Calculated properties

Crystal, Space group, Functional, Bulk elastic modulus [GPa]
Sr5Mg24Si18, Cmmm, LDA, 58
Mn3Fe8Si5, Pm-3m, r²SCAN, 236